DFT results

| crystal | system | method | remark | log₁₀ of the net reaction rate per surface site (s⁻¹) at 150 °C, side reactions ignored | log₁₀ of the net reaction rate per surface site (s⁻¹) at 250 °C, side reactions ignored | log₁₀ of the net reaction rate per surface site (s⁻¹) at 350 °C, side reactions ignored |
|---|---|---|---|---|---|---|
| amorphous SiO2 surface bearing 4.1 OH groups per nm² | reaction [C4H10O3P]* + Mo(cht)(CO)3 → [C4H10O3P]Mo(cht)(CO)2* + CO (Mo(cht)(CO)3 = tricarbonyl(cycloheptatriene)molybdenum) at a full inhibitor layer of butylphosphonic acid (bound by BuPO3H2 + OH* → PC4H10O3* + H2O; 3.4 per nm²), 1.45 nm² cell, gas at 10 Pa | transition-state theory on optB88-vdW//r²SCAN+rVV10 | not checked against measurements; a spectator ligand has slipped on or left its metal; an unconfirmed saddle; one patch of a glass that a learned potential made; the separated products may be too high; the slab has a lower form; with estimated vibrations | -12.7 | -10.2 | -8.6 |